Computed values

crystal & case & theory & remark & result \\
\hline
O(2×2)/Ru(0001) surface with hcp-site O at 1/4 ML coverage & Ru atom (bonded to 7 C, and to 3 Ru of the surface) of intact adsorbed tricarbonyl(1,3-cyclohexadiene)ruthenium, adsorption density 0.99 nm⁻² & r2SCAN ΔSCF on r2SCAN+rVV10 geometries & its lab check passed, but had no case like this; less sure for a transition metal in a compound & Fermi-referenced Ru 3d5/2 XPS binding energy calibrated to a single measured peak 280.71 eV; XPS chemical shift of Ru 3d5/2 from the substrate component 0.71 eV; initial-state part of BE(Ru 3d5/2) − BE(substrate Ru 3d5/2) 0.19 eV; Ru 3d5/2 XPS shift due to final-state effects, measured from the substrate's own peak 0.52 eV \\
bare, unpassivated (110) RuAl & surface Ru atom (bonded to 6 Al and 4 Ru, and to N and Ta of the adsorbate; 0.3 Å above the adsorbate-free surface's top heavy atom; one of 2 alike) beside reacted Ta(NMe2)5 (split into C8H24N4Ta (on Al and Ru), C2H5N (on Al and Ru) and H (on Ru)), adsorption density 1.00 nm⁻² & PBEsol ΔSCF on r2SCAN+rVV10 geometries & its lab check passed, but had no case like this; its calibration, in a metal, may not carry over; other products may be lower & Fermi-referenced Ru 3d5/2 XPS binding energy calibrated to a single measured peak 279.14 eV \\